Calculated properties

r2SCAN+rVV10 run on one tungsten atom on an unsupported 1H-WS2 monolayer with two neighbouring sulfur vacancies on the upper side, where it lands from above finished: q_Bader(W) = 0.44 e, Hirshfeld spin moment of W = 0.00 Bohr magnetons, M_tot = 0 Bohr magnetons, minimum W-W distance = 2.38 Å, nearest-neighbour W–S distance = 2.43 Å
PBEsol + non-self-consistent spin-orbit coupling on rescaled r2SCAN geometries run on hexagonal CW (P-6m2), self-supporting film (orientation (11-20), thickness 0.44 nm), 3 atomic layers, 300 K, current along [0001] (remark: not checked against measurements; functionals differ widely on its moments) finished: ballistic conductance per unit width at E − E_F = -0.2 eV = 5.78 G₀/nm, ballistic conductance per unit width at E − E_F = -0.1 eV = 6.16 G₀/nm, ballistic conductance per unit width at E − E_F = +0.1 eV = 5.95 G₀/nm, ballistic conductance per unit width at E − E_F = +0.2 eV = 6.07 G₀/nm
ωB97M-V//ωB97X-D3(BJ) run on the gas-phase dissociation SnCl2Br2⁻ → SnCl2Br⁻ + Br (remark: not checked against measurements) finished: dissociation energy D_0 = 1.43 eV
HSE06 run on 4H-SiC (P63mc), Ni on Si's site, 4H polytype, charge -2, spin 1, on the hexagonal site of Si, about C3v symmetry, nucleus: C with 3 Si at 1.81 Å and 1 Ni at 2.03 Å, 2.03 Å from the atom with the most spin finished: A_iso(¹³C) = -2.58 MHz, ¹³C anisotropic hyperfine parameter b (A∥ = a + 2b) = 0.83 MHz, integrated spin magnetization in the atom's Voronoi volume = 0.023 electrons, N_s↑ − N_s↓ in the atom's PAW sphere = -0.001 electrons, site-projected net spin of p character (PAW sphere) = 0.007 electrons